| Crystal | Symmetry | Case | Functional | Remark | Result |
|---|---|---|---|---|---|
| CoAu4Cu5 | P3m1, #156 | - | DFT (r2SCAN) | - | formation enthalpy 0.13 eV/atom |
| Au5Al2 | C2/c, #15 | - | DFT (PBEsol) | - | density of states N(E) averaged over approximately EF ± 0.4 eV 0.268 states/eV per atom |
| Cs4Tl4Te4SeS | P-1, #2 | biaxially strained by -2.25% in the (001) plane, cell otherwise fixed | DFT (PBEsol) | - | total energy per atom referenced to zero strain 4.699 meV/atom; avg. in-plane stress (+ = tension) -0.833 GPa |
| GdPt3Ge | P4mm | on the lattice of ScPt3Ge | hybrid DFT (HSE06) | - | bulk modulus 157 GPa |
| MgZnSiAl2 | I4mm, #107 | [110] axis strained uniaxially by +2% | vdW-DF2 | - | density of states N(E) averaged over approximately EF ± 0.2 eV 0.315 states/eV per atom |
| Mn2Ge4SeTe5 | C2/m, #12 | - | DFT (r2SCAN) | not the ground state | calculated band gap 0.00 eV |
| Ca2CoCuN2 | Pmmm, #47 | - | DFT (r2SCAN) | - | V/N 15.1 A^3/atom |
| Lu3PBi2 | P-3m1, #164 | -2.25% isotropic strain within the (0001) plane | DFT (PBEsol) | - | density of states N(E) averaged over approximately EF ± 0.2 eV 0.280 states/eV per atom; total energy per atom referenced to zero strain 8.452 meV/atom; avg. in-plane stress (+ = tension) -2.306 GPa |
| V5Te2 | I4/mmm | - | r²SCAN+SOC | - | density of states N(E) averaged over approximately EF ± 0.2 eV 0.899 states/eV per atom |
| BaInP | P63/mmc, #194 | - | PET-OMat-S (machine-learned potential) | - | formation enthalpy -0.51 eV/atom |
| Mo2CrRuN4 | P-3m1 | P-3m1 order with 18% unlike pairs | WC | - | density of states N(E) averaged over approximately EF ± 0.4 eV 0.683 states/eV per atom |
| Bi2S2Se | R3m, #160 | - | vdW-DF | - | directionally averaged hole effective mass (harmonic mean) 0.740 m0 |
| In4AlPSb4 | R3m, #160 | - | DFT (r2SCAN) | - | lattice parameter a 4.485 angstrom; lattice parameter c 55.25 angstrom; mass per unit volume 5.197 g/cm3; average distance from each atom to its closest neighbor 2.720 angstrom |
| MnPt7Si2 | I4/mmm, #139 | [001] axis strained uniaxially by -3% | PBEsol+DMFT | - | largest lasting magnetic moment of any d shell in the paramagnetic regime 4.030 Bohr magnetons; largest instantaneous d-electron local moment 4.124 Bohr magnetons |
| TiMoGe4 | F222, #22 | - | DFT-LDA | - | calculated band gap 0.00 eV |
| VMnFeMg | P4/nmm, #129 | - | DFT-LDA | doubtful: it includes the strain energy of another functional's geometry | energy relative to the F-43m ordering -133.8 meV/atom |
| HfTiFe3Sb2 | Cm, #8 | Cm configuration | hybrid DFT (HSE06) | - | mass per unit volume 10.02 g/cm3; average distance from each atom to its closest neighbor 2.540 angstrom; lattice parameter a 7.298 angstrom; b lattice parameter 12.64 angstrom; lattice parameter c 7.285 angstrom; conventional unit-cell parameter β 109.4 deg |
| Mn3Ni | I4/mmm, #139 | under 2 GPa pressure | DFT (PBEsol) | doubtful | V/N 10.5 A^3/atom |
| Tl2Mn3Se4 | Fmmm, #69 | - | DFT (PBEsol) | not the ground state | mass per unit volume 7.625 g/cm3; average distance from each atom to its closest neighbor 2.589 angstrom; lattice parameter a 5.916 angstrom; b lattice parameter 10.47 angstrom; lattice parameter c 12.51 angstrom; mean distance d_avg of the 4 nearest atoms from the Mn site 2.419 angstrom |
| Be2Cd2Se3Te | C2 | - | HSEsol | - | calculated smallest direct gap 2.324 eV |
| Rh6Zn3Al2Ga | Cmmm, #65 | - | PET-OMat-S (machine-learned potential) | - | formation enthalpy -0.72 eV/atom |
| Ba2SiGeTe6 | P-1 | P-1 order with 100% unlike pairs | BEEF-vdW | doubtful: it includes the strain energy of another functional's geometry | formation enthalpy -0.73 eV/atom |
| Sn4CSi3 | Amm2, #38 | biaxially strained by +1% in the (001) plane, cell otherwise fixed | DFT-LDA | - | density of states N(E) averaged over approximately EF ± 0.2 eV 0.108 states/eV per atom |
| Mo4V5CrCo2 | C2/m, #12 | - | DFT (PBEsol) | - | V/N 13.1 A^3/atom |
| NaLiNb2S4 | P-3m1, #164 | - | r²SCAN+D3(BJ) | - | directionally averaged hole effective mass (harmonic mean) 0.579 m0 |
| copper aluminum disulfide | P42/m, #84 | lattice parameters set to CuAlSe2 values | DFT (PBEsol) | - | θD^el 171.9 K |
| Ba2SrTi3O9 | Cm, #8 | - | vdW-DF-C09 | - | formation enthalpy -3.53 eV/atom |
| BaFeO2H | P4/mmm, #123 | - | PBEsol+SOC | - | calculated band gap 0.00 eV |
| Pb4SSeTe2 | P4/mmm, #123 | - | hybrid DFT (HSE06) | - | calculated smallest direct gap 0.457 eV |
| V3Se2Te4 | P3m1 | spins ferromagnetic | rev-vdW-DF2 | - | V/N 24.0 A^3/atom |
| palladium(II) selenide | P63/mmc, #194 | - | DFT (PBEsol) | - | bulk modulus 133 GPa |
| FeNi9Zn2 | P4/mmm, #123 | -3% isotropic strain within the (001) plane | DFT (PBEsol) | - | (001) out-of-plane strain 3.606 % |